Calculated properties

hybrid DFT (HSE06) run on GaSe (C2/m, no. 12), H interstitial defect (Hᵢ) finished: (+1/−1) thermodynamic transition level above the valence band edge = 1.45 eV, (+1/−1) thermodynamic transition level below the conduction band edge = 0.71 eV